Simulation summary

Q: What does the study of adsorption in HSE06 (starting from r2SCAN's structures) give for the (10-14) surface of Zr2CN (R-3m)?
A: The O adsorption energy (HSE06) is 0.046 eV.

Q: What does r2SCAN give for V2SnC MAX phase (P63/mmc)?
A: The bulk modulus K is 139 GPa.

Task: estimate the r2SCAN result for PaFeAl (P-62m, #189).
Answer: mass per unit volume 10.02 g cm⁻³, ΔE vs. competing phases 108 meV/atom, cohesion energy 5.11 eV atom⁻¹ and Fermi-level density of states 0.87 per eV per atom

Task: estimate the r2SCAN result for the (11-20) surface of Sr4IrO6 (R-3c).
Answer: specific surface energy 0.9 J/m^2